Computed values

r²SCAN+rVV10 predicts that Tc(SO4)2 in C2/c has a mean Bader basin volume (Tc) of 11.5 Å³, a mean Bader basin volume (S) of 3.7 Å³ and a mean Bader basin volume (O) of 15.4 Å³.